Simulation summary

Compound; Symmetry; Case; Method; Remark; Result
Br-loss channel forming SiBr⁻ in DEA to gaseous SiBr2; -; -; B2GP-PLYP-D3(BJ)//ωB97X-D3(BJ); not checked against measurements; thermodynamic energy threshold E_thr at 0 K 2.36 eV
orthorhombic dinickel silicide; No. 62; free-standing [001] nanowire (d = 0.64 nm), 21 atoms per unit cell, composition Ni14Si7; PBEsol on rescaled r²SCAN geometries; not checked against measurements; "excess energy with respect to bulk at 0 K 1.035 eV/atom; (E − E_bulk)/A at 0 K (A the nominal surface area) 2.49 J/m²"
hydroxylated wurtzite ZnO(0001) with 5.6 bridging OH per nm², in which 5.5 OH per nm² have been swapped for Br; -; 1.08 nm² slab cell; r²SCAN+rVV10; the polar slab has an unscreened field; "energy of the slab's highest occupied electronic state, with the vacuum level at zero -7.24 eV; slab EC relative to the vacuum level -5.48 eV"
Cl transfer from ScCp2Cl* to AlI3* to form ScCp2* and AlClI3* on Al/Sc-terminated Al3Sc(111); -; -; harmonic transition-state theory on RPBE//rev-vdW-DF2; further bonds break past the saddle; "log10 of the forward rate coefficient in s⁻¹ per surface site at 200 °C, for unit coverages of the reactants 1.8; log10 of the forward rate coefficient in s⁻¹ per surface site at 300 °C, for unit coverages of the reactants 3.7; log10 of the forward rate coefficient in s⁻¹ per surface site at 400 °C, for unit coverages of the reactants 5.0; base-10 logarithm of the per-site reverse rate constant in s⁻¹ at 300 °C and unit coverages 12.9"
Pca2₁ ZrO2 with 6.25% Sc on cation sites, compensated by vacancies on 1.56% of O sites; -; (001)-oriented film, ε = -2% (biaxial), one Zr30Sc2O63 special quasirandom structure, monodomain, x1 along the long cell axis, x3 along P referenced to fluorite; r²SCAN+rVV10; -; C33 at fixed internal atomic coordinates 438 GPa
the reaction HCN* → CH* + N* on N-terminated ε-TaN(10-11); -; -; optB88-vdW//rev-vdW-DF2; not checked against measurements; energy change of the surface reaction, each species adsorbed on its own -0.52 eV
amorphous SiO2 with 4.1×10¹⁴ OH/cm²; -; "reaction O-H* + RuO4 → O-RuO3(OH)* at a full inhibitor layer of butylphosphonic acid (bound by BuPO3H2 + OH* → PC4H10O3* + H2O; 3.4 per nm²), less one molecule per cell,, in-plane cell area 1.45 nm²"; r²SCAN+rVV10; "an unconfirmed saddle; one patch of a glass that a learned potential made; the slab has a lower form"; "Bader atomic charge of the H atom taking part in the reaction, at the transition state 0.64 e; Bader atomic charge of the Ru atom taking part in the reaction, at the transition state 2.44 e"
hydroxylated m-ZrO2(-111) surface (4.5 bridging OH/nm²); -; "reaction [C4H11O3P]* + Ru(tmm)(CO)3 → [C4H11O3P]Ru(tmm)(CO)2* + CO (Ru(tmm)(CO)3 = tricarbonyl(trimethylenemethane)ruthenium) at a full inhibitor layer of butylphosphonic acid (bound by BuPO3H2 + OH* → PC4H10O3* + H2O; 4.5 per nm²), cell footprint 1.33 nm², gas pressure set to 10 Pa"; transition-state theory on rev-vdW-DF2//r²SCAN+rVV10; "not checked against measurements; an unconfirmed saddle; the reference layer relaxed to a lower form; the separated products may be too high; with estimated vibrations"; "lg(r_net / s⁻¹) per site, competing pathways excluded, T = 150 °C -24.5; lg(r_net / s⁻¹) per site, competing pathways excluded, T = 250 °C -19.7; lg(r_net / s⁻¹) per site, competing pathways excluded, T = 350 °C -16.5"
Ti–N bond breaking by HF(aq) aided by H3O⁺(aq) at an oxidized titanium nitride surface (cluster model: Ti(OH)3-NHTi(OH)3); -; 3 more waters included explicitly, 1 mol dm⁻³ etchant with its components already associated, metal first takes up the new ligand; ωB97M-V/SMD//B3LYP-D4; "this method missed its lab check; the change with temperature is unreliable; the metal has fewer neighbors than in many solids, so may react far more easily than its film; the metal may hold too few waters; ωB97M-V's barriers on metals are below measured ones; forms with a further bridge, which can be much lower, were left out"; "Gibbs free energy barrier at 80 °C (largest rise from the reactants or any preceding minimum) 20.1 kJ/mol; base-10 logarithm of the per-bond Eyring rate in s⁻¹ at 80 °C and a pre-associated etchant concentration of 1 mol L⁻¹ 9.9"
second transition state in the aqueous cleavage of the In-O bond of In(OH)2(H2O)-OSn(OH)3 (a cluster model of an oxide of In, Ga, Zn or Sn, such as IGZO or ITO) by HF2⁻; -; "3 further explicit waters, etchant at 1 mol/L, a path on which the metal first binds the new group; at this point: In-F forms"; ωB97M-V/SMD//B3LYP-D4; -; "bond order (Wiberg) of the In–O linkage to the departing fragment 0.39; intrinsic atomic orbital (IAO) charge on the In center 1.61 e; IAO-derived partial atomic charge on the O being displaced -0.89 e; Wiberg bond order (WBO) of the forming indium–fluorine bond 0.10"
isolated Kr⁰–Ta⁰ atom pair; -; b = 0 trajectory on the lowest electronic state found, as a function of relative translational energy; scalar-relativistic ωB97M-V; "not checked against measurements; lacks spin-orbit coupling, which matters here"; "turning-point distance for a collision energy of 1 eV 2.401 Å; turning-point distance for a collision energy of 3 eV 2.102 Å; turning-point distance for a collision energy of 10 eV 1.790 Å; turning-point distance for a collision energy of 30 eV 1.499 Å; turning-point distance for a collision energy of 100 eV 1.190 Å"
nitrogen-on-oxygen substitutional defect in amorphous indium-gallium-zinc oxide (In:Ga:Zn molar ratio of 1:1:4); -; in place of an O atom that had two Zn neighbors at 1.90 and 1.91 Å and one In neighbor at 2.07 Å; HSE06; "a learned potential made the glass; not checked against measurements, and a related check on crystals missed; the RPA puts such levels lower in energy; one site in one model; may include the glass's own relaxation; includes a lasting rearrangement of the glass"; transition level ε(1-/1+) measured down from the CBM 0.98 eV
non-crystalline Si3N4 with 4.3 surface NH2 and 4.3 surface NH per square nanometer; -; "reaction [C4H10N]H* + HfCp(NMe2)3 → [C4H10N]Hf(C5H5)(NMe2)2* + HNMe2 (HfCp(NMe2)3 = (cyclopentadienyl)tris(dimethylamido)hafnium) at a full inhibitor layer of butylamine (bound by BuNH2 → C4H11N*; 1.7 per nm²), less one molecule per cell,, cell footprint 1.16 nm², gas pressure set to 10 Pa"; transition-state theory on r²SCAN+rVV10; "not checked against measurements; its edge-sharing tetrahedra may be unusually reactive; one patch of a glass that a learned potential made; the slab has a lower form; with estimated vibrations"; "lg(r_net / s⁻¹) per site, competing pathways excluded, T = 150 °C 2.4; lg(r_net / s⁻¹) per site, competing pathways excluded, T = 250 °C 1.3; lg(r_net / s⁻¹) per site, competing pathways excluded, T = 350 °C 0.5"
reaction [Sr(H2O)9]²⁺ + SO4²⁻ ⇌ [Sr(SO4)(H2O)7] + 2 H2O in aqueous solution; -; ligand, in any protonation state: sulfate; ωB97M-V/SMD//B3LYP-D4 with 12 explicit outer waters; "this method missed its lab check; the method's mean absolute error on like measurements is 1.8 log units"; "common logarithm of the equilibrium binding constant at 25 °C 0.6; standard Gibbs free energy of reaction at 25 °C -3.6 kJ/mol"
reaction Rh(CH3CH(CH2)CH3)F3* → Rh(CH3CH(CH2)CH3)F2* + F* on Al/Rh-terminated RhAl(110); -; -; harmonic transition-state theory on RPBE//rev-vdW-DF2; -; "log10 of the forward rate constant in s⁻¹ at 200 °C 10.5; log10 of the forward rate constant in s⁻¹ at 300 °C 11.1; log10 of the forward rate constant in s⁻¹ at 400 °C 11.4; base-10 logarithm of the per-site reverse rate constant in s⁻¹ at 300 °C and unit coverages 6.4"
amorphous InGaZnO4; -; "O atom (bonded to 1 Ga and 2 Zn; 3.78 Å from the defect) at an O vacancy holding two H (charge +2; as one H on metal and a hydroxyl; the missing O was bonded to 3 In; nearest metals In at 2.0 Å, In at 2.1 Å, In at 2.3 Å, Zn at 3.1 Å and In at 3.2 Å)"; r²SCAN; "not checked against measurements; a learned potential made the glass; without the cell's charged background, about 0.2 eV higher per unit of positive charge; with the core hole its sign may differ"; "O 1s BE shift (initial state only) vs. mean O BE of the defect-free film -0.14 eV; O 1s binding energy shift in the initial-state approximation, relative to the same atom without the defect 0.28 eV"
a-HfO2 with chemisorbed Ru(EtCp) (OH: 6.7 nm⁻², bound through O, formed from Ru(EtCp)2 + O-H* with EtCpH released); -; H2 adsorbed, cell footprint 1.19 nm², gas pressure set to 10 Pa; transition-state theory on r²SCAN+rVV10; "not checked against measurements; one patch of a glass that a learned potential made; the adsorbed molecule has a nearly broken bond; the reference surface relaxed to a lower form"; log₁₀ of the equilibrium fractional surface coverage of the undissociated molecule at 250 °C, reactions excluded -8.6
tetragonal copper dialuminide; No. 140; H interstitial migration, tunneling neglected, along the fastest direction [001]; PBEsol + harmonic transition-state theory on rescaled r²SCAN geometries and vibrations; "not checked against measurements; in at least one functional the barrier is too small to resolve; rough, as the barrier is comparable to kT"; "log10 diffusivity (m²/s, T = 100 °C) -7.3; log10 diffusivity (m²/s, T = 400 °C) -7.3; log10 diffusivity (m²/s, T = 800 °C) -7.3; Arrhenius activation energy Ea of diffusion at 400 °C 0.00 eV; log₁₀ of the diffusivity prefactor in m²/s at 400 °C -7.3"
gas-phase dissociative ionization e⁻ + AlMe3(AsH3) → AlMe3⁺ + AsH3 + 2 e⁻; -; -; r²SCAN-D4//ωB97X-D3(BJ); not checked against measurements; thermodynamic energy threshold E_thr at 0 K 9.00 eV
H/Si(001)-(2×1) (fully covered apart from the reacting sites); -; band of the Ge-H stretch of GeH bonded to Ge and two Si (one mode per cell) at the reacting site after the step SnH4(g) → SnH3* + H* (at the two atoms of one dimer (bare Ge and bare Ge)), 2.4 nm² per periodic cell; rev-vdW-DF2; "not checked against measurements; the product may have lower forms"; integrated IR absorption intensity per cell, polarised along the surface normal 22 km/mol
cubic molybdenum; No. 229; phosphorus atoms randomly occupying molybdenum lattice sites, defect-to-lattice-site ratio 3.0:100; GGA-PBEsol; -; "typical nearest-neighbour P–P separation 5.23 Å; typical separation of P from its nearest Mo neighbour 2.66 Å; typical nearest-neighbour Mo–Mo separation 2.69 Å"
α-Al2O3; R-3c; C on Al's site next to C on O's site, charge -3, atom: Al with 6 O at 1.83 to 2.29 Å and 1 C at 2.06 Å, 2.1 Å from the defect; HSE06 ΔSCF on r²SCAN geometries; such values missed their lab check, which had only other elements; Al 2p core-electron binding energy shift (ΔCEBE) relative to the pristine lattice -0.86 eV
CsCl-type AgLi; -; (001)-oriented single crystal, current direction [100], completely diffuse boundary scattering at the surfaces; r²SCAN + a Boltzmann size-effect model; "not checked against measurements; its bulk resistivity comes from a calculation that missed its lab check"; "film resistivity ρ at t = 5 nm, T = 295 K 15.4 micro-ohm cm; film resistivity ρ at t = 10 nm, T = 295 K 11.4 micro-ohm cm; film resistivity ρ at t = 20 nm, T = 295 K 9.37 micro-ohm cm"
gaseous AlMe2(tBu); -; name: (tert-butyl)dimethylaluminium; B2GP-PLYP-D3(BJ)//ωB97X-D3(BJ); "not checked against measurements; the ion is at best metastable"; "adiabatic EA 0.07 eV; anion VDE 0.77 eV"